When the point defect Y(i) in diamond cubic Si in Fd-3m (charge 0, spin 3/2, about Td symmetry, nucleus: Si with 4 Si at 2.33 to 2.50 Å and 1 Y at 2.84 Å, 2.84 Å from the atom with the most spin, mean of 6 alike) is calculated with DD-PBE0 on HSE06 geometries (remark: the ground state is unsure; probably depends on the cell's size; the isotropic part lacks core polarization), the ²⁹Si Fermi contact term is 0.86 MHz and the b(²⁹Si) (A∥ = a + 2b) is -2.55 MHz.